First-principles data

Task: estimate the MACE-MPA-0+D3(BJ) (machine-learned potential) result for rhombohedral NaIrS2 [No. 166].
Answer: E_f -0.79 eV/atom